In3NAsSb (Cm) / PBEsol / electronic DOS in a window of about ±0.4 eV centered on the Fermi energy 0.196 states/eV per atom
Zr2Co2Zn (No. 12) / PBEsol (remark: doubtful: it relaxed to a cell whose proportions differ from the given one's by over 8%) / electronic DOS in a window of about ±0.4 eV centered on the Fermi energy 0.894 states/eV per atom
PtAu2Cu4 (No. 139), Cu_Au^{0} defect, simulation box of 28 atoms / PBEsol / electronic DOS in a window of about ±0.4 eV centered on the Fermi energy 0.345 states/eV per atom
W2RuCuAl4 (No. 25), Cu_W^{0} defect (14-fold site), simulation box of 32 atoms / r2SCAN+SOC / electronic DOS in a window of about ±0.4 eV centered on the Fermi energy 0.420 states/eV per atom
MoSi2-type Ti2Pd (No. 139), W_Pd defect, with 20% tungsten / LDA / electronic DOS in a window of about ±0.4 eV centered on the Fermi energy 0.989 states/eV per atom
L12 Pt3Sn (Pm-3m), Au substituting for Pt, 16.7% Au / vdW-DF3-opt2 / electronic DOS in a window of about ±0.4 eV centered on the Fermi energy 0.474 states/eV per atom
V6IrGe (Pm-3) / r2SCAN+SOC / electronic DOS in a window of about ±0.4 eV centered on the Fermi energy 0.936 states/eV per atom
Ru4IrNiAl6 (No. 99), Vac_Al^{0} defect (site 5 of 6), simulation box of 48 atoms / PBEsol / electronic DOS in a window of about ±0.4 eV centered on the Fermi energy 0.613 states/eV per atom
A15 Ta3Au (Pm-3n), La substituting for Ta, 1 in 24 / LDA / electronic DOS in a window of about ±0.4 eV centered on the Fermi energy 1.024 states/eV per atom
Pt2Cu3 (No. 6), Pt_Cu^{0} defect (site 1 of 6), simulation box of 30 atoms / HSE06 / electronic DOS in a window of about ±0.4 eV centered on the Fermi energy 0.381 states/eV per atom
NbWS2Se2 (No. 156) / LDA / electronic DOS in a window of about ±0.4 eV centered on the Fermi energy 0.381 states/eV per atom
Hf3Zr6N (No. 36) / HSE06 / electronic DOS in a window of about ±0.4 eV centered on the Fermi energy 0.526 states/eV per atom